{"formula": "polar orthorhombic (Pca21) Hf0.5Zr0.5O2 with Y on 6.25% of the cation sites and compensating vacancies on 1.56% of the O sites", "case": "clamped to the polar phase's (111) plane at -1% biaxial strain, in its own lowest orientation, one quasi-random Hf15Zr15Y2O63 cell", "xc": "HSE06 on r2SCAN+rVV10 geometries", "remark": "not checked against measurements", "computed energy gap (counting any defect levels) [eV]": 4.88}
{"formula": "Mg-substituted Pbca HfO2 (antipolar orthorhombic), Mg/(all cations) = 3.12%, compensating O vacancy site fraction = 1.56%", "case": "clamped to the polar phase's (111) plane at +1% biaxial strain, in its own lowest orientation, one quasi-random Hf31MgO63 cell", "xc": "r2SCAN+rVV10", "remark": "not checked against measurements", "computed energy gap (counting any defect levels) [eV]": 4.27}
{"formula": "wurtzite AlN with 12.5% Be and 12.5% Sn on the cation sublattice", "case": "stress-free, one quasi-random Al36Be6Sn6N48 cell", "xc": "HSE06", "remark": "this method missed its lab check", "computed energy gap (counting any defect levels) [eV]": 3.45}
{"formula": "brookite TiO2 with 1 Al for Ti and 1 F for O in 16 formula units", "case": "lowest arrangement found, stress-free, space group P1", "xc": "HSE06 on r2SCAN+rVV10 geometries", "remark": "not checked against measurements; the brookite cell's phonons weren't tested", "computed energy gap [eV]": 3.98}
{"formula": "polar orthorhombic (Pca21) Hf0.5Zr0.5O2 with Al on 6.25% of the cation sites, compensating vacancies on 1.56% of the O sites and uncompensated vacancies on 3.12% of the O sites", "case": "stress-free, one quasi-random Hf15Zr15Al2O61 cell", "xc": "HSE06 on r2SCAN+rVV10 geometries", "remark": "not checked against measurements", "computed energy gap (counting any defect levels) [eV]": 2.21}
{"formula": "TiO2 (rutile)", "case": "(001) film strained 25% of the way to the lattice of SnO2, space group I212121", "xc": "DD-PBE0 on r2SCAN+rVV10 geometries", "remark": "not checked against measurements; its symmetry isn't settled", "computed energy gap [eV]": 3.04}
{"formula": "tetragonal HfO2 (P42/nmc) with cation sites 12.5% occupied by Ta and 3.12% vacant as charge compensation", "case": "stress-free, one quasi-random Hf27Ta4O64 cell", "xc": "HSE06", "remark": "not checked against measurements; the tetragonal cell is distorted, and is tetragonal only on average", "computed energy gap (counting any defect levels) [eV]": 5.37}
{"formula": "wurtzite AlN with 8.33% Ca and 8.33% Si on the cation sublattice", "case": "(0001) film at -2% biaxial strain, one quasi-random Al40Ca4Si4N48 cell", "xc": "PBEsol", "remark": "the same calculation in HSE06 missed its lab check", "computed energy gap (counting any defect levels) [eV]": 3.09}
{"formula": "polar orthorhombic (Pca21) ZrO2 with Gd on 6.25% of the cation sites and compensating vacancies on 1.56% of the O sites", "case": "(001) film at +2% biaxial strain, one quasi-random Zr30Gd2O63 cell", "xc": "PBEsol", "remark": "not checked against measurements; 4f levels left out", "computed energy gap (counting any defect levels) [eV]": 3.45}
{"formula": "TiO2 (anatase)", "case": "(101) film at -0.5% biaxial strain, space group C2/m", "xc": "DD-PBE0 on r2SCAN+rVV10 geometries", "remark": "not checked against measurements", "computed energy gap [eV]": 3.50}
{"formula": "wurtzite GaN with Ca on 16.7% of the cation sites and Hf on 16.7% of the cation sites", "case": "stress-free, one quasi-random Ga32Ca8Hf8N48 cell, uniform polarization reversal through the layered hexagonal structure", "xc": "HSE06 on r2SCAN+rVV10 geometries", "computed energy gap (at the transition state) [eV]": 2.33}
{"formula": "tetragonal (P42/nmc) ZrO2 with Ge on 6.25% of the cation sites", "case": "clamped to the polar phase's (001) plane at -2% biaxial strain, in its own lowest orientation, one quasi-random Zr30Ge2O64 cell", "xc": "r2SCAN+rVV10", "remark": "not checked against measurements", "computed energy gap (counting any defect levels) [eV]": 4.69}